DFT results

1. NH$_2$ adsorbed on CH$_3$-terminated Si(111), with one CH$_3$ on each top Si atom, molecular adsorbate, areal density 0.87 nm⁻²: HSE06-D3//r2SCAN+rVV10 (remark: not checked against measurements; at best metastable, as a reacted form is lower in r2SCAN+rVV10; a bond of the surface opens) adsorption energy (negative if bound) -0.28 eV
2. InAl7N8 (Cm), interstitial W, an ordered alloy: G0W0 from r2SCAN + r2SCAN relaxation energies (remark: a lower state may be missing; spin-orbit coupling matters here, and is left out; less sure for a partly filled d or f shell; the host's gap may be too narrow; not converged with the cell's size; not checked against measurements) charge-state transition level (+1/0) referenced to the VBM 4.34 eV
3. baddeleyite-type hafnium oxide, sodium-on-hafnium substitution, N↑ − N↓ equivalent to 3 μB at q = +2 and 2 μB at q = +1: HSE06 (remark: the spin is unsure; the same atoms are lower as another defect; such values missed their lab check) effective harmonic phonon energy of the q = +2 potential energy curve in the +2/+1 configuration coordinate diagram 27 meV, structural relaxation energy of the q = +1 state from the atomic positions of the q = +2 state 1.58 eV, Huang–Rhys factor in charge state +1, starting from the geometry of charge state +2 45, effective harmonic phonon energy of the q = +1 potential energy curve in the +2/+1 configuration coordinate diagram 31 meV, full width at half maximum of the emission band at 0 K for electron capture at charge +2 0.53 eV
4. wurtzite AlN (0001) slab model (space group P63mc, 2 cation layers, no substrate), 2×2 lateral supercell (A = 33 Å²), F⁻ anions added on the positive polar face and H⁺ cations on the negative one, 3 per face: r2SCAN+rVV10 (remark: not checked against measurements; sensitive to the arrangement of H) vacuum level of the positively polarized surface relative to the negatively polarized surface 4.41 eV
5. gas-phase dissociative ionization e⁻ + SiCl3(OSiMe3) → SiCl2(OSiMe3)⁺ + Cl + 2 e⁻: PBE0-D3(BJ)//ωB97X-D3(BJ) (remark: not checked against measurements) thermochemical threshold E$_{th}$(0 K) 11.74 eV
6. gaseous SiF3⁺, singlet, cation of: silicon trifluoride: ωB97X-D3(BJ) harmonic frequency ω_1 (of 6 modes, lowest first) 309 cm-1, harmonic frequency ω_2 (of 6 modes, lowest first) 310 cm-1, harmonic frequency ω_3 (of 6 modes, lowest first) 351 cm-1, harmonic frequency ω_4 (of 6 modes, lowest first) 862 cm-1, harmonic frequency ω_5 (of 6 modes, lowest first) 1198 cm-1, harmonic frequency ω_6 (of 6 modes, lowest first) 1198 cm-1
7. clean Ag(111), ordered monolayer of the phosphonic acid C18H39O3P (R-PO(OH)2 → RPO3H* + ½ H2, R = octadecyl), packing density 3.47 molecules/nm², 1 per supercell: BEEF-vdW on rev-vdW-DF2 geometries (remark: this kind of calculation missed its lab check; such changes were mostly too negative) overlayer-induced change in work function ΔW -0.41 eV
8. wurtzite AlN (0001) film sandwiched between short-circuited NbO$_2$-terminated SrNbO$_3$(001) electrodes, 8 cation monolayers, cubic SrNbO$_3$ perovskite epitaxially strained to the film, atomically sharp interfaces, single domain: LDA on r2SCAN+rVV10 geometries (remark: the same calculation in HSE06 missed its lab check; the electrode is strained by up to 5.7%; an electrode reconstructed) electron SBH at the interface on the tail side of the polarization vector 2.20 eV, electron injection barrier at the electrode to which the polarization points 1.84 eV, p-type Schottky barrier with polarisation pointing away from the interface 2.11 eV, hole Schottky barrier height with polarization pointing toward the interface 2.47 eV
9. CH$_3$NH$_2$* ⟶ CH$_2$NH$_2$* + H* at the Ni-terminated (100) facet of δ-phase Ni$_2$Si (lattice constants b < a < c): rev-vdW-DF2 C-H bond length in the transition state (breaking bond) 1.62 Å, magnitude of the TS imaginary frequency with the slab atoms held fixed 952 cm-1, Bader charge on the adsorbate in the transition state (net) -0.08 e, ZPE correction to the forward barrier -0.16 eV
10. 4H-SiC (P63mc), Fe on Si's site, 4H polytype, charge +2, spin 1, on the hexagonal site of Si, about C3v symmetry, nucleus: Si with 4 C at 1.88 to 1.89 Å, 5.33 Å from the atom with the most spin, mean of 9 alike: PBEsol on HSE06 geometries (remark: may be spin-contaminated; the isotropic part lacks core polarization) isotropic hyperfine constant a(²⁹Si) -0.70 MHz, ²⁹Si anisotropic hyperfine parameter b (with A∥ = a + 2b) -0.12 MHz
11. MoOCl$_4$ on Ta-ended bare θ-TaN(0001), coverage 1.12 per nm², reacted: split into MoCl2 (on Ta), O (on Ta) and 2 × Cl (on Ta), 1 Mo-O and 2 Mo-Cl bonds opened: rev-vdW-DF2 (remark: the same calculation in r2SCAN+rVV10 missed its lab check; the surface is metastable, as it has a lower form) reaction energy for chemisorption from the gas, with reaction at the surface (negative = exothermic) -10.23 eV
12. glassy Ga$_2$O$_3$, reaction Ga-O + H2O → Ga-OH + H-O of one molecule with one Ga-O bond, one representative bond, d(Ga–O) = 1.84 Å, forming ∠Ga–O–Ga = 114° and 114°, attacked Ga bound to 4 O, leaving O to 3 Ga: PBE0-D3(BJ) on r2SCAN+rVV10 geometries (remark: a learned potential made the glass; the attacked bond doesn't fully break) theoretical zone-centre energy gap of the cell at the reaction's saddle point 4.46 eV, theoretical HOMO–LUMO gap of the product cell at Γ 4.48 eV
13. clean Ru(0001), reaction HfCp(NMe2)3 → C11H22HfN3* + H* (by C-H scission; HfCp(NMe2)3 = (cyclopentadienyl)tris(dimethylamido)hafnium) at a full inhibitor layer of 1,2,4-triazole (bound by triazole → C2H3N3*; 3.8 per nm²), 1.57 nm² surface unit cell: optB88-vdW//r2SCAN+rVV10 (remark: not checked against measurements) apparent activation energy relative to the separated reactants 0.21 eV, activation energy from the adsorbed state 1.30 eV, ΔE$_{TS}$ = E$_{TS}$(with inhibitor) − E$_{TS}$(without inhibitor), best site on each surface 2.39 eV, ΔE$_r$ for forming the adsorbed products from the non-interacting reactants 0.09 eV
14. H-terminated Ge(100)-(2×1) (one H per dimer atom), band of the antisymmetric Hf-N stretch of N bonded to two C and Hf (mixed with the rock of CH3 bonded to N; 2 modes per cell) at the reacting site after the step Ge-H* + Hf(NMe2)4 → Ge-Hf(NMe2)3* + HNMe2, 1.3 nm² supercell: PBEsol (remark: the product may have lower forms) ω$_{harm}$ (intensity-weighted mean) 531 cm-1
15. gas-phase ion-pair formation e⁻ + Ti(NMe2)(OH) → Ti(NMe2)⁺ + OH⁻ + e⁻: CCSD(T)//ωB97X-D3(BJ) (remark: not checked against measurements) thermochemical threshold E$_{th}$(0 K) 9.58 eV
16. otherwise bare Si$_{0.5}$Ge$_{0.5}$(001)-2×1 surface, biaxially strained by −2.0% to match the in-plane lattice of Si, reaction GeH2* → GeH* + H* (decomposition of an adsorbed fragment; the group's H moves to a surface Si atom that is two bonds from its site) bridging the two atoms of one dimer (Si and Si), surface cell area 2.36 nm²: RPBE//r2SCAN+rVV10 (remark: not checked against measurements; one random arrangement of the alloy) reaction energy -0.14 eV, reaction energy into the product at the optimal site identified -0.25 eV
17. ferroelectric LiNbO3 (R3c), N on O's site: r2SCAN with HSE06 band edges (remark: a further charge may be stable; this method missed its lab check) most positive stable charge state 5 e, lowest charge state that is stable -1 e
18. porous organosilicate glass (SiCOH) with two methyl groups to three Si (modelled as Si27C18O45H54), one NH3 molecule, at one cell's lowest site, centred 2.56 Å from the nearest atom of the undisturbed glass, closest contact H to O 2.30 Å: r2SCAN+rVV10 (remark: not checked against measurements; the glass is a bond-switching model) gas insertion energy E$_{ins}$ (w.r.t. the free gas, negative for binding) -0.38 eV, ΔZPE of dissolution 0.05 eV
19. gaseous TaCl4(NHtBu), name: (tert-butylamido)tetrachlorotantalum: B2GP-PLYP-D3(BJ)//ωB97X-D3(BJ) (remark: not checked against measurements) IP_vert 9.89 eV, vertical electron affinity 1.64 eV, electron affinity (adiabatic) 2.05 eV, anion VDE 2.34 eV
20. aqueous reaction HF + H10N6OSi4 (SMILES O[Si]12N[SiH]3N[SiH](N[SiH](N3)N1)N2) → H11FN6OSi4 (SMILES N[SiH]1N[SiH]2N[SiH](N1)N[Si](O)(F)N2), in pure water, 1 M undissociated molecules, continuum solvation only: r2SCAN-D4/SMD//B3LYP-D4 (remark: checked against only a few measurements; the continuum hydrates HF too weakly) Gibbs free energy of reaction at 25 °C -135.8 kJ mol⁻¹
21. anatase-phase TiO$_2$ doped with 3 Ti-site and 1 interstitial Sc per 12-formula-unit cell, relaxed to zero stress, lowest-energy configuration sampled, SG P1: r2SCAN+rVV10 (remark: not checked against measurements) average bond length at the Ti sites 1.935 Å, smallest nearest-neighbor distance around Ti 1.819 Å, ECoN(Ti) 5.4, maximum displacement of titanium atoms from their ideal sites 0.28 Å, average bond length at the Sc sites 2.073 Å, smallest nearest-neighbor distance around Sc 1.981 Å
22. gaseous RhMe2, name: dimethylrhodium: ωB97M-V//ωB97X-D3(BJ) spin multiplicity of the lowest electronic state 2
23. gas-phase reaction C6H6 → cyclo[CCHCHCHCHCH] + H: ωB97M(2)//PBE0-D3(BJ) reaction enthalpy at 298 K 474.9 kJ mol⁻¹
24. clean Mo(110), ordered monolayer of the carboxylic acid C13H23F3O2 (R-COOH → RCOO* + ½ H2, R = 12,12,12-trifluorododecyl), packing density 4.09 molecules/nm², 2 per supercell: rev-vdW-DF2 (remark: this kind of calculation missed its lab check; such tilts were far too large; a carboxylate has bent over, and binds through its carbon too) average tail tilt angle from the surface normal 44.5 deg